Q: What does r²SCAN ΔSCF on r²SCAN+rVV10 geometries give for a surface Zr atom (bonded to 8 O; 1.9 Å below the adsorbate-free surface's top heavy atom) beside intact adsorbed Si(OEt)4 on hydroxylated monoclinic ZrO2(-111) surface (4.5 bridging OH/nm²) (coverage 0.75 per nm²) (remark: its lab check passed, but had no case like this; its calibration, in a metal, may not carry over; a bond of the surface opens; less sure for a transition metal in a compound)?
A: The core-level Zr 3d5/2 binding energy (from the vacuum level of the adsorbate-free surface, calibrated to one measured line) is 186.31 eV.